r²SCAN gives a pair made of a chlorine-on-oxygen substitution and a magnesium-on-zirconium substitution in monoclinic ZrO$_{2}$ (space group P2$_{1}$/c, No. 14) (q = +3, 3-fold coordinated O site, host O–Zr bond lengths 2.05–2.16 Å) (remark: such values missed their lab check) an initial-state O 1s core-level binding energy shift relative to the pristine crystal for an atom 4.1 Å from the defect center (higher value of 2 inequivalent site types at that distance) of 0.62 eV and an initial-state O 1s core-level binding energy shift relative to the pristine crystal for an atom 5.4 Å from the defect center of 0.77 eV. r²SCAN predicts that a pair made of a calcium-on-aluminum substitution and a silicon-on-aluminum substitution in corundum (Al$_{2}$O$_{3}$) (in the q = -2 charge state) (remark: such values missed their lab check) has an initial-state O 1s core-level binding energy shift relative to the pristine crystal for an atom 1.1 Å from the defect center of -0.53 eV, an initial-state O 1s core-level binding energy shift relative to the pristine crystal for an atom 1.9 Å from the defect center of 0.14 eV, an initial-state O 1s core-level binding-energy shift relative to the perfect crystal (single atom 2.5 Å from the defect center, lower value of the 2 inequivalent sites at that distance) of -1.68 eV, an initial-state O 1s core-level binding energy shift relative to the pristine crystal for an atom 2.5 Å from the defect center (higher value of 2 inequivalent site types at that distance) of 0.32 eV, an initial-state O 1s core-level binding-energy shift relative to the perfect crystal (single atom 2.6 Å from the defect center, lower value of the 2 inequivalent sites at that distance) of -1.66 eV and an initial-state O 1s core-level binding energy shift relative to the pristine crystal for an atom 2.6 Å from the defect center (higher value of 2 inequivalent site types at that distance) of -1.34 eV. r²SCAN gives a pair made of a germanium-on-yttrium substitution and an oxygen monovacancy in bixbyite Y$_{2}$O$_{3}$ (q = -1, 6-fold coordinated Y site, host Y–O bond lengths 2.25–2.33 Å) (remark: such values missed their lab check) an initial-state O 1s core-level binding energy shift relative to the pristine crystal for an atom 2.3 Å from the defect center of 0.43 eV, an initial-state O 1s core-level binding energy shift relative to the pristine crystal for an atom 2.4 Å from the defect center of 0.37 eV, an initial-state O 1s BE shift vs. the perfect crystal (avg. of 2 atoms, 2.9 Å from defect center) of -0.76 eV, an initial-state O 1s core-level binding energy shift relative to the pristine crystal for an atom 3.4 Å from the defect center of -0.11 eV, an initial-state O 1s core-level binding energy shift relative to the pristine crystal for an atom 3.5 Å from the defect center of 0.02 eV and an initial-state O 1s core-level binding energy shift relative to the pristine crystal for an atom 3.6 Å from the defect center of -1.06 eV.